Vac_{Te}⁰ in Cu₂GeTe₃ (Imm2, No. 44) was studied in r2SCAN+rVV10, where its change in total cell magnetization due to one vacancy equals 0.00 μB.
Within r2SCAN, KAgTe (P6₃/mmc, No. 194) is found to have a mass density of 4.79 g cm⁻³, a ΔE vs. competing phases of -48 meV per atom and a cohesive energy per atom of 2.77 eV/atom.
The (101̄0) facet of CaZn₂ (P6₃/mmc, No. 194) was studied in RPBE (remark: relaxed again to a volume 9% larger than its try's), where its RPBE Ead(OH) equals -1.92 eV, its RPBE adsorption energy of Cl equals -2.60 eV and its RPBE adsorption energy difference ΔE_Cl − ΔE_OH equals -0.687 eV.
Znᵢ in AgTaP₂O₆(P₂O₇) (P2₁2₁2₁, No. 19) was studied in r2SCAN, against HSE06's band edges, where its donor CTL below the CB minimum equals 1.26 eV and its ionization energy of the deepest defect level, measured from the nearer band edge equals 1.39 eV.